DFT results

Ca₂MgPd₂ (space group Immm) | r²SCAN+SOC (remark: not checked against measurements) | squared Drude plasma frequency (ħω_p)² along a 29.8 eV² | b-axis Drude plasma energy squared 27.2 eV² | squared Drude plasma frequency (ħω_p)² along c 21.1 eV²
B₂Mo₃ (space group P4/mbm) | RPBE (remark: not checked against measurements) | squared Drude plasma frequency (ħω_p)² along a 33.8 eV² | squared Drude plasma frequency (ħω_p)² along c 22.8 eV²
beta-LiAl (space group Fd-3m) | DFT-PBEsol (remark: not checked against measurements) | squared Drude plasma energy 9.35 eV²
phi-AgIn₂ | DFT-r2SCAN (remark: not checked against measurements) | squared Drude plasma frequency (ħω_p)² along a 68.4 eV² | squared Drude plasma frequency (ħω_p)² along c 64.5 eV²
NaTl-type LiZn (space group Fd-3m) | DFT-r2SCAN (remark: not checked against measurements) | squared Drude plasma energy 65.1 eV²
C14 Laves phase Cu₃Mg₂Si | DFT-r2SCAN (remark: not checked against measurements) | squared Drude plasma frequency (ħω_p)² along a 21.2 eV² | squared Drude plasma frequency (ħω_p)² along c 46.0 eV²
Ag₂GeLi (space group Fm-3m) | DFT-r2SCAN (remark: not checked against measurements) | squared Drude plasma energy 45.3 eV²
tetragonal C₂Y | DFT-PBEsol (remark: not checked against measurements) | squared Drude plasma frequency (ħω_p)² along a 43.5 eV² | squared Drude plasma frequency (ħω_p)² along c 62.8 eV²
fcc Pb | DFT-r2SCAN (remark: not checked against measurements; the lattice has imaginary phonons at 295 K in one or more functionals) | squared Drude plasma energy 89.2 eV²
RhTe (space group P6₃/mmc) | DFT-PBEsol (remark: not checked against measurements) | squared Drude plasma frequency (ħω_p)² along a 30.2 eV² | squared Drude plasma frequency (ħω_p)² along c 44.7 eV²
B₄Ti₃ (space group Immm) | RPBE (remark: not checked against measurements) | squared Drude plasma frequency (ħω_p)² along a 24.5 eV² | b-axis Drude plasma energy squared 11.1 eV² | squared Drude plasma frequency (ħω_p)² along c 9.32 eV²
InLi₂Pd (space group F-43m) | r²SCAN+SOC (remark: not checked against measurements) | squared Drude plasma energy 53.3 eV²
hexagonal close-packed Zn | DFT-r2SCAN (remark: not checked against measurements) | squared Drude plasma frequency (ħω_p)² along a 73.5 eV² | squared Drude plasma frequency (ħω_p)² along c 108 eV²
NiB (space group Cmcm) | RPBE (remark: not checked against measurements) | squared Drude plasma frequency (ħω_p)² along a 15.9 eV² | b-axis Drude plasma energy squared 23.3 eV² | squared Drude plasma frequency (ħω_p)² along c 27.6 eV²
Al₃Zr₄ (space group P6/mmm) | DFT-PBEsol (remark: not checked against measurements) | squared Drude plasma frequency (ħω_p)² along a 11.5 eV² | squared Drude plasma frequency (ħω_p)² along c 25.5 eV²
Pd₂Ta (space group Immm) | DFT-r2SCAN (remark: not checked against measurements) | squared Drude plasma frequency (ħω_p)² along a 41.7 eV² | b-axis Drude plasma energy squared 36.5 eV² | squared Drude plasma frequency (ħω_p)² along c 14.7 eV²
hcp Ru (space group P63/mmc) | DFT-r2SCAN (remark: not checked against measurements) | squared Drude plasma frequency (ħω_p)² along a 74.4 eV² | squared Drude plasma frequency (ħω_p)² along c 93.7 eV²
Ru2NbAl (space group Fm-3m) | DFT-PBEsol (remark: not checked against measurements; it has a gap in HSE06, so may be no metal) | squared Drude plasma energy 2.44 eV²
Nb2SnC MAX phase (space group P63/mmc) | r²SCAN+SOC (remark: not checked against measurements) | squared Drude plasma frequency (ħω_p)² along a 36.2 eV² | squared Drude plasma frequency (ħω_p)² along c 16.7 eV²
C40 TaSi2 (space group P6222) | DFT-PBEsol (remark: not checked against measurements) | squared Drude plasma frequency (ħω_p)² along a 10.4 eV² | squared Drude plasma frequency (ħω_p)² along c 16.9 eV²
Li₅N₃Ni₃ (space group P-62m) | RPBE (remark: not checked against measurements) | squared Drude plasma frequency (ħω_p)² along a 1.32 eV² | squared Drude plasma frequency (ħω_p)² along c 66.0 eV²
CaNi₂P₂ (space group I4/mmm) | DFT-r2SCAN (remark: not checked against measurements) | squared Drude plasma frequency (ħω_p)² along a 19.0 eV² | squared Drude plasma frequency (ħω_p)² along c 28.1 eV²
δ-Pd2Al3 (space group P-3m1) | DFT-r2SCAN (remark: not checked against measurements) | squared Drude plasma frequency (ħω_p)² along a 39.6 eV² | squared Drude plasma frequency (ħω_p)² along c 25.4 eV²
Al₃Ru₂ (space group I4/mmm) | RPBE (remark: not checked against measurements) | squared Drude plasma frequency (ħω_p)² along a 21.8 eV² | squared Drude plasma frequency (ħω_p)² along c 8.22 eV²